Calculated properties

- an O vacancy with added 2 H near the interface of amorphous HfO2 on amorphous SiO2, 2.7 Å into the amorphous HfO2 from interface 1: HSE (remark: one site in one model; this method missed its lab check) isotropic part of the 177Hf hyperfine tensor at the atom with the largest spin, charge state -1 20.9 MHz